Simulation summary

MgBeSi2As4 [I-4]; r²SCAN+rVV10; mean atomic volume 21.0 Å3/atom
BiInTe [Pbam]; r²SCAN+rVV10; mean atomic volume 34.9 Å3/atom
Y4ZnTe3 [R-3m]; r²SCAN+rVV10; rigidity modulus 30 GPa; tensile modulus 78 GPa
pyrochlore Tm2Sn2O7; r2SCAN; ΔHf -2.88 eV/atom
LaYTe3 [Pnma]; HSE06; ΔHf -1.77 eV/atom
NiNb4Se8 [P63/mmc]; r2SCAN; theoretical electronic band gap 0.00 eV
Fe3Co2(01-15) slab [R-3m]; r2SCAN; work function φ 4.88 eV
cubic CdTe; the study of doping limits (r²SCAN+rVV10, against HSE06's band edges); n-type doping limit below the CBM -0.281 eV; p-type dopability limit above the valence band edge -0.25 eV
double perovskite Sr2MgUO6; r2SCAN; ΔHf -3.31 eV/atom
Sc2CdN [P63/mmc]; r2SCAN; compression modulus 99 GPa
CuMnGaS3 [C2221], (101) surface, against: InP; HSE06, as a correction to r²SCAN+rVV10; ionisation potential at the HSE06 level 6.27 eV; electron affinity χ calculated with HSE06 3.64 eV
Pt3Sn2 [Pnma]; r2SCAN; mean atomic volume 18.8 Å3/atom
NaBaScSi2O7(001) slab [P21/m]; r²SCAN+rVV10 (remark: about 1.0 eV less on a face of like energy); E_vac − E_CBM (semilocal DFT) 1.29 eV; semilocal IP 6.58 eV
ZnNiTe3O8 [C2]; HSE06; theoretical lowest direct bandgap 4.42 eV; theoretical Eg (with SOC) 4.32 eV
Sc3Hf2Sb3 [P63/mcm], (10-10) surface; r2SCAN; fluorine adsorption energy calculated with the r²SCAN functional -2.879 eV
LiCaMgSiN3 [C2/m]; r²SCAN+rVV10; rigidity modulus 73 GPa; tensile modulus 181 GPa